Calculated properties

| crystal | system | theory | ionization energy [eV] |
|---|---|---|---|
| γ-H₄NI | sheet, layer count 1 | BEEF-vdW | 6.8 |